DFT results

Q: What does RPBE//rev-vdW-DF2 give for the reaction CH3NH2* → CH3* + NH2* on Ru/Si-terminated CsCl-type RuSi(110)?
A: The activation barrier relative to the adsorbed reactant is 2.50 eV and the apparent activation energy relative to the gas-phase reactant is 2.00 eV.

Q: What does scalar-relativistic r²SCAN give for the Al–Re pair (neutral atoms, isolated) (lowest-energy electronic state found)?
A: The E(HOMO) at a distance of 0.6 Å is -4.82 eV, the E(HOMO) at a distance of 0.7 Å is -4.62 eV, the E(HOMO) at a distance of 0.8 Å is -4.39 eV, the E(HOMO) at a distance of 0.9 Å is -4.55 eV, the E(HOMO) at a distance of 1 Å is -4.30 eV and the E(HOMO) at a distance of 1.1 Å is -3.62 eV.